Q: What does r²SCAN with HSE06 band edges give for Rh_Cd in zinc-blende CdS (space group F-43m) (using elemental reference phases for the atomic chemical potentials) (remark: not checked against measurements)?
A: The ΔHf (EF = E_VBM + Eg/2) is 2.28 eV and the equilibrium charge state for a mid-gap Fermi level is 0.00 e.

Q: What does HSE06 give for Ir on Ge's site in rutile GeO2 (space group P42/mnm) (with the pure elements as reservoirs) (remark: a hybrid suits this metal reservoir poorly; not checked against measurements)?
A: The ΔHf (EF = E_VBM + Eg/2) is 3.10 eV, the equilibrium charge state for a mid-gap Fermi level is 0.00 e, the defect formation energy at the valence band maximum (q = +1) is 1.66 eV, the defect formation energy at the valence band maximum (q = 0) is 3.10 eV and the defect formation energy at the valence band maximum (q = -1) is 5.91 eV.

Task: estimate the rev-vdW-DF2 with HSE06 band edges result for Rh_Hf in HfZrO4 (space group P21) (ordered compound, μi set to the pure elements) (remark: not checked against measurements).
Answer: ΔHf (EF = E_VBM + Eg/2) 9.07 eV and equilibrium charge state for a mid-gap Fermi level -1 e

Q: What does HSE06 give for As_Se in rock-salt PbSe (space group Fm-3m) (using elemental reference phases for the atomic chemical potentials) (remark: not checked against measurements)?
A: The ΔHf (EF = E_VBM + Eg/2) is 1.34 eV, the equilibrium charge state for a mid-gap Fermi level is -1 e and the defect formation energy at the valence band maximum (q = -1) is 1.70 eV.

Q: What does HSE06 give for Pd_i in Mg3CdTe4 (space group P-43m) (ordered compound, μi set to the pure elements) (remark: a lower state may be missing; a hybrid suits this metal reservoir poorly; not checked against measurements)?
A: The ΔHf (EF = E_VBM + Eg/2) is 0.19 eV, the equilibrium charge state for a mid-gap Fermi level is 0.00 e, the defect formation energy at the valence band maximum (q = +1) is -0.28 eV and the defect formation energy at the valence band maximum (q = 0) is 0.19 eV.

Task: estimate the rev-vdW-DF2 with HSE06 band edges result for Cd_Al in zinc-blende AlP (using elemental reference phases for the atomic chemical potentials) (remark: not checked against measurements).
Answer: ΔHf (EF = E_VBM + Eg/2) 1.90 eV and equilibrium charge state for a mid-gap Fermi level -1 e

Task: estimate the rev-vdW-DF2 with HSE06 band edges result for Ti_i in Al4Sb3As (space group P-43m) (ordered compound, μi set to the pure elements) (remark: a lower state may be missing; not checked against measurements).
Answer: ΔHf (EF = E_VBM + Eg/2) 0.97 eV and equilibrium charge state for a mid-gap Fermi level 1 e

Q: What does r²SCAN with HSE06 band edges give for Pt_i in MgZn7Se8 (space group F-43m) (ordered compound, μi set to the pure elements) (remark: a lower state may be missing; not checked against measurements)?
A: The ΔHf (EF = E_VBM + Eg/2) is 2.04 eV and the equilibrium charge state for a mid-gap Fermi level is 0.00 e.